Within SG4, Zr substituting for Ca (18-fold site) in Ca3Au9Sn2 (space group C2/m) (1 in 6) (remark: doubtful: it includes the strain energy of another functional's geometry) is found to have a substitution energy of 0.56 eV. Within HSE, the V(Se)⁰ defect (site 1 of 6) in rhombohedral Cd₇Se₆Te (space group R3m, no. 160) (pure-element reservoirs, 42-atom supercell) (remark: doubtful: it includes the strain energy of another functional's geometry) is found to have an E_form of 3.03 eV. Within optPBE-vdW, As substituting for Cu (site 2 of 2) in BaCu3O4 (space group Cmmm) (1 in 12) (remark: doubtful: it includes the strain energy of another functional's geometry) is found to have a substitution energy of -0.80 eV. The Li(Cu) defect in orthorhombic dicalcium cuprate (Ca₂CuO₃) (space group Immm, no. 71) (1/5 substitution) was studied in GGA-PBEsol, where its substitution energy equals -1.62 eV. The Zr(Hf) defect in tetragonal HfNiSi₂Ti (space group I4̄m2, no. 119) (1/5 substitution) was studied in GGA-PBEsol, where its substitution energy equals -0.33 eV. Within GGA-PBEsol, the Zr(Sc) defect (12-fold site) in tetragonal AuPd₂Sc₅ (space group I4/mcm, no. 140) (1/20 substitution) is found to have a DOS within ~0.4 eV of E_F of 1.160 states/eV per atom. Within HSE, the As(Se) defect (site 4 of 8) in triclinic AlCu₄Ga₃Se₈ (space group P1, no. 1) (1/16 substitution) is found to have a theoretical largest spacing between adjacent energy levels near the Fermi level of 1.263 eV and a theoretical energy of the lowest unoccupied state relative to the highest occupied state of 0.000 eV. Within GGA-PBEsol, tetragonal Cu₃Ni₄ (space group I4/mmm, no. 139) is found to have a second-order elastic constant C13 of 170.1 GPa, a second-order elastic constant C33 of 256.4 GPa, a second-order elastic constant C44 of 119.9 GPa, a largest local spin magnetic moment μ_spin of 0.466 μ_B, a VRH Poisson's ratio of 0.321 and a longitudinal sound velocity v_l (polycrystalline) of 5.745 km s⁻¹.